Within r2SCAN meta-GGA, interstitial H near SiO₂ on polar GaN faces (4.8 Å into the GaN from interface 2, the N face, (000-1), of GaN against SiO2, bonded to 1 N at charge +1, bonded to 3 Ga at charge -1) (remark: one site in one model; one charge is only metastable; the same calculation in HSE06 missed its lab check) is found to have a transition level above valence band of GaN (+1/0) of 3.00 eV.
Within TASK, substitutional F on the N site near the interface of Al₂O₃ on GaN(0001) (0.4 Å into the GaN from interface 1, the Ga face, (0001), of GaN against Al2O3) (remark: one site in one model; a metastable level in HSE06; the same calculation in HSE06 missed its lab check) is found to have a transition level above valence band of GaN (+2/+1) of 2.40 eV.